DFT results

| Compound | System | Theory | E_vac − E_VBM [eV] |
|---|---|---|---|
| CrSBr | sheet, in-plane uniaxial ε = +1.2%, ⊥ shortest lattice translation | HSE06 | 7.10 |